Computed values

At the PBEsol level, CsMgAuS2 (Cmme) shows a static εr of 10.8.
At the r2SCAN level, Cs2PdTe2 (Immm) shows a hole effective mass mh* harmonically averaged over directions of 0.811 m_e.